compound  case  functional  remark  result
gaseous MoCl4(PMe3)2  name: tetrachlorobis(trimethylphosphine)molybdenum  G0W0@ωB97X-D3(BJ)//ωB97X-D3(BJ)  not checked against measurements  IE of occupied level 13, numbered from the top with degenerate levels merged 12.4 eV; IE of occupied level 14, numbered from the top with degenerate levels merged 12.6 eV; IE of occupied level 15, numbered from the top with degenerate levels merged 12.9 eV; IE of occupied level 16, numbered from the top with degenerate levels merged 12.9 eV; IE of occupied level 17, numbered from the top with degenerate levels merged 14.0 eV; IE of occupied level 18, numbered from the top with degenerate levels merged 14.6 eV
gaseous MoCl2(PMe3)  name: dichloro(trimethylphosphine)molybdenum  G0W0@ωB97X-D3(BJ)//ωB97X-D3(BJ)  not checked against measurements  IE of occupied level 13, numbered from the top with degenerate levels merged 12.9 eV; IE of occupied level 14, numbered from the top with degenerate levels merged 14.6 eV; IE of occupied level 15, numbered from the top with degenerate levels merged 15.1 eV; IE of occupied level 16, numbered from the top with degenerate levels merged 15.8 eV; IE of occupied level 17, numbered from the top with degenerate levels merged 16.2 eV; IE of occupied level 18, numbered from the top with degenerate levels merged 18.8 eV
gaseous AlMe(dmae)  name: (2-dimethylaminoethoxo)(methyl)aluminium  G0W0@ωB97X-D3(BJ)//ωB97X-D3(BJ)  not checked against measurements  IE of occupied level 13, numbered from the top with degenerate levels merged 14.6 eV; IE of occupied level 14, numbered from the top with degenerate levels merged 14.7 eV; IE of occupied level 15, numbered from the top with degenerate levels merged 15.0 eV; IE of occupied level 16, numbered from the top with degenerate levels merged 15.7 eV; IE of occupied level 17, numbered from the top with degenerate levels merged 16.7 eV; IE of occupied level 18, numbered from the top with degenerate levels merged 17.4 eV
gaseous Ir(C4H6)  name: (butadiene)iridium  G0W0@ωB97X-D3(BJ)//ωB97X-D3(BJ)  not checked against measurements  IE of occupied level 13, numbered from the top with degenerate levels merged 14.2 eV; IE of occupied level 14, numbered from the top with degenerate levels merged 15.4 eV; IE of occupied level 15, numbered from the top with degenerate levels merged 17.2 eV; IE of occupied level 16, numbered from the top with degenerate levels merged 18.0 eV; IE of occupied level 17, numbered from the top with degenerate levels merged 21.1 eV; IE of occupied level 18, numbered from the top with degenerate levels merged 23.1 eV
gaseous Mo(tBu)Cl5  name: (tert-butyl)pentachloromolybdenum  G0W0@ωB97X-D3(BJ)//ωB97X-D3(BJ)  not checked against measurements  IE of occupied level 13, numbered from the top with degenerate levels merged 13.7 eV; IE of occupied level 14, numbered from the top with degenerate levels merged 13.8 eV; IE of occupied level 15, numbered from the top with degenerate levels merged 14.3 eV; IE of occupied level 16, numbered from the top with degenerate levels merged 14.7 eV; IE of occupied level 17, numbered from the top with degenerate levels merged 14.9 eV; IE of occupied level 18, numbered from the top with degenerate levels merged 16.1 eV
gaseous ZrCl3(NiPr2)  name: trichloro(diisopropylamido)zirconium  G0W0@ωB97X-D3(BJ)//ωB97X-D3(BJ)  not checked against measurements  IE of occupied level 13, numbered from the top with degenerate levels merged 14.8 eV; IE of occupied level 14, numbered from the top with degenerate levels merged 15.4 eV; IE of occupied level 15, numbered from the top with degenerate levels merged 16.2 eV; IE of occupied level 16, numbered from the top with degenerate levels merged 17.1 eV; IE of occupied level 17, numbered from the top with degenerate levels merged 18.6 eV; IE of occupied level 18, numbered from the top with degenerate levels merged 20.5 eV
gaseous SiClI2  name: chlorodiiodosilyl radical  G0W0@ωB97X-D3(BJ)//ωB97X-D3(BJ)  not checked against measurements  IE of occupied level 13, numbered from the top with degenerate levels merged 16.4 eV; IE of occupied level 14, numbered from the top with degenerate levels merged 16.9 eV; IE of occupied level 15, numbered from the top with degenerate levels merged 21.5 eV; IE of occupied level 16, numbered from the top with degenerate levels merged 22.1 eV; IE of occupied level 17, numbered from the top with degenerate levels merged 25.8 eV
gaseous Si3Cl8  name: octachlorotrisilane  G0W0@ωB97X-D3(BJ)//ωB97X-D3(BJ)  -  IE of occupied level 13, numbered from the top with degenerate levels merged 19.0 eV
gaseous Si(NHtBu)2  name: bis(tert-butylamido)silicon  G0W0@ωB97X-D3(BJ)//ωB97X-D3(BJ)  -  IE of occupied level 13, numbered from the top with degenerate levels merged 14.8 eV; IE of occupied level 14, numbered from the top with degenerate levels merged 15.3 eV; IE of occupied level 15, numbered from the top with degenerate levels merged 16.1 eV; IE of occupied level 16, numbered from the top with degenerate levels merged 17.0 eV; IE of occupied level 17, numbered from the top with degenerate levels merged 18.1 eV; IE of occupied level 18, numbered from the top with degenerate levels merged 18.8 eV
gaseous TiCl3(NH3)  name: amminetrichlorotitanium  G0W0@ωB97X-D3(BJ)//ωB97X-D3(BJ)  not checked against measurements  IE of occupied level 13, numbered from the top with degenerate levels merged 24.3 eV; IE of occupied level 14, numbered from the top with degenerate levels merged 30.2 eV
gaseous SiF(OMe)2  name: fluorodimethoxosilicon  G0W0@ωB97X-D3(BJ)//ωB97X-D3(BJ)  not checked against measurements  IE of occupied level 13, numbered from the top with degenerate levels merged 17.1 eV; IE of occupied level 14, numbered from the top with degenerate levels merged 17.1 eV; IE of occupied level 15, numbered from the top with degenerate levels merged 18.6 eV; IE of occupied level 16, numbered from the top with degenerate levels merged 23.1 eV; IE of occupied level 17, numbered from the top with degenerate levels merged 31.4 eV; IE of occupied level 18, numbered from the top with degenerate levels merged 32.0 eV
gaseous Ru(allyl)2(CO)2  name: bis(allyl)dicarbonylruthenium  G0W0@ωB97X-D3(BJ)//ωB97X-D3(BJ)  not checked against measurements  IE of occupied level 13, numbered from the top with degenerate levels merged 16.6 eV; IE of occupied level 14, numbered from the top with degenerate levels merged 18.4 eV; IE of occupied level 15, numbered from the top with degenerate levels merged 18.5 eV; IE of occupied level 16, numbered from the top with degenerate levels merged 18.8 eV; IE of occupied level 17, numbered from the top with degenerate levels merged 18.8 eV; IE of occupied level 18, numbered from the top with degenerate levels merged 21.7 eV
gaseous ZrCl3(acac)  name: (acetylacetonato)trichlorozirconium  G0W0@ωB97X-D3(BJ)//ωB97X-D3(BJ)  not checked against measurements  IE of occupied level 13, numbered from the top with degenerate levels merged 14.2 eV; IE of occupied level 14, numbered from the top with degenerate levels merged 14.6 eV; IE of occupied level 15, numbered from the top with degenerate levels merged 15.2 eV; IE of occupied level 16, numbered from the top with degenerate levels merged 15.2 eV; IE of occupied level 17, numbered from the top with degenerate levels merged 15.6 eV; IE of occupied level 18, numbered from the top with degenerate levels merged 15.8 eV
gaseous TaCl5(NH3)  name: amminepentachlorotantalum  G0W0@ωB97X-D3(BJ)//ωB97X-D3(BJ)  not checked against measurements  IE of occupied level 13, numbered from the top with degenerate levels merged 25.3 eV; IE of occupied level 14, numbered from the top with degenerate levels merged 29.9 eV
gaseous Ti(MeCp)I3  name: triiodo(methylcyclopentadienyl)titanium  G0W0@ωB97X-D3(BJ)//ωB97X-D3(BJ)  not checked against measurements  IE of occupied level 13, numbered from the top with degenerate levels merged 14.7 eV; IE of occupied level 14, numbered from the top with degenerate levels merged 15.3 eV; IE of occupied level 15, numbered from the top with degenerate levels merged 15.3 eV; IE of occupied level 16, numbered from the top with degenerate levels merged 17.6 eV; IE of occupied level 17, numbered from the top with degenerate levels merged 18.6 eV; IE of occupied level 18, numbered from the top with degenerate levels merged 19.0 eV
gaseous Ti(NMe2)(OH)  name: (dimethylamido)(hydroxo)titanium  G0W0@ωB97X-D3(BJ)//ωB97X-D3(BJ)  not checked against measurements  IE of occupied level 13, numbered from the top with degenerate levels merged 22.9 eV; IE of occupied level 14, numbered from the top with degenerate levels merged 27.1 eV; IE of occupied level 15, numbered from the top with degenerate levels merged 29.3 eV
gaseous Mo(dmae)2  name: bis(2-dimethylaminoethoxo)molybdenum  G0W0@ωB97X-D3(BJ)//ωB97X-D3(BJ)  not checked against measurements; a ground state's spin is unsure  IE of occupied level 13, numbered from the top with degenerate levels merged 11.1 eV; IE of occupied level 14, numbered from the top with degenerate levels merged 12.4 eV; IE of occupied level 15, numbered from the top with degenerate levels merged 12.6 eV; IE of occupied level 16, numbered from the top with degenerate levels merged 12.8 eV; IE of occupied level 17, numbered from the top with degenerate levels merged 12.8 eV; IE of occupied level 18, numbered from the top with degenerate levels merged 13.2 eV
gaseous CuCp(OH)  name: (cyclopentadienyl)(hydroxo)copper  G0W0@ωB97X-D3(BJ)//ωB97X-D3(BJ)  not checked against measurements  IE of occupied level 13, numbered from the top with degenerate levels merged 12.6 eV; IE of occupied level 14, numbered from the top with degenerate levels merged 13.4 eV; IE of occupied level 15, numbered from the top with degenerate levels merged 13.5 eV; IE of occupied level 16, numbered from the top with degenerate levels merged 13.8 eV; IE of occupied level 17, numbered from the top with degenerate levels merged 14.1 eV; IE of occupied level 18, numbered from the top with degenerate levels merged 14.1 eV
gaseous AlCl(SMe)  name: chloro(methanethiolato)aluminium  G0W0@ωB97X-D3(BJ)//ωB97X-D3(BJ)  not checked against measurements  IE of occupied level 13, numbered from the top with degenerate levels merged 24.2 eV; IE of occupied level 14, numbered from the top with degenerate levels merged 24.9 eV
gaseous SiCp  name: (cyclopentadienyl)silicon  G0W0@ωB97X-D3(BJ)//ωB97X-D3(BJ)  not checked against measurements  IE of occupied level 13, numbered from the top with degenerate levels merged 17.8 eV; IE of occupied level 14, numbered from the top with degenerate levels merged 18.3 eV; IE of occupied level 15, numbered from the top with degenerate levels merged 22.7 eV; IE of occupied level 16, numbered from the top with degenerate levels merged 23.2 eV; IE of occupied level 17, numbered from the top with degenerate levels merged 27.4 eV
gaseous HfCl3(OiPr)  name: trichloro(isopropoxo)hafnium  G0W0@ωB97X-D3(BJ)//ωB97X-D3(BJ)  not checked against measurements  IE of occupied level 13, numbered from the top with degenerate levels merged 17.1 eV; IE of occupied level 14, numbered from the top with degenerate levels merged 20.1 eV; IE of occupied level 15, numbered from the top with degenerate levels merged 23.1 eV; IE of occupied level 16, numbered from the top with degenerate levels merged 24.5 eV; IE of occupied level 17, numbered from the top with degenerate levels merged 25.0 eV; IE of occupied level 18, numbered from the top with degenerate levels merged 30.9 eV
gaseous ReO(OMe)  name: methoxooxorhenium  G0W0@ωB97X-D3(BJ)//ωB97X-D3(BJ)  not checked against measurements  IE of occupied level 13, numbered from the top with degenerate levels merged 31.8 eV
gaseous HfMe(NMe2)  name: (dimethylamido)(methyl)hafnium  G0W0@ωB97X-D3(BJ)//ωB97X-D3(BJ)  not checked against measurements; the spin-orbit correction may lower a closed shell slightly too much  IE of occupied level 13, numbered from the top with degenerate levels merged 23.1 eV; IE of occupied level 14, numbered from the top with degenerate levels merged 27.3 eV
gaseous IrCp(N2)  name: (cyclopentadienyl)(dinitrogen)iridium  G0W0@ωB97X-D3(BJ)//ωB97X-D3(BJ)  not checked against measurements  IE of occupied level 13, numbered from the top with degenerate levels merged 15.5 eV; IE of occupied level 14, numbered from the top with degenerate levels merged 15.9 eV; IE of occupied level 15, numbered from the top with degenerate levels merged 17.9 eV; IE of occupied level 16, numbered from the top with degenerate levels merged 18.3 eV; IE of occupied level 17, numbered from the top with degenerate levels merged 20.0 eV; IE of occupied level 18, numbered from the top with degenerate levels merged 22.9 eV
gaseous SiCl(NMe2)3  name: chlorotris(dimethylamino)silane  G0W0@ωB97X-D3(BJ)//ωB97X-D3(BJ)  -  IE of occupied level 13, numbered from the top with degenerate levels merged 17.4 eV